Simulation summary

formula & space group & case & theory & remark & result \\
\hline
CoBa$_{2}$PO$_{6}$ & Fm$\bar{3}$m, No. 225 & spins ferromagnetic & PBEsol+SOC & - & density of states within about 0.4 eV of the Fermi level 0.418 states/eV per atom; largest spin moment on one atom 2.748 μB; largest orbital moment on one atom, in size 0.148 μB \\
MnV$_{3}$Zn$_{2}$O$_{8}$ & R$\bar{3}$m, No. 166 & +1.5% biaxial strain in the (0001) plane & r2SCAN & - & spin polarisation near the Fermi level 99.73 %; largest spin moment on one atom 3.914 μB \\
Hg$_{4}$MgSTe$_{4}$ & Imm2, No. 44 & - & HSE06 & - & computed band gap 0.30 eV \\
FeKSe$_{2}$ & C2/c, No. 15 & - & PBEsol & doubtful: the gap is so narrow that the bands may be inverted & mean electron effective mass 2.09 m_e \\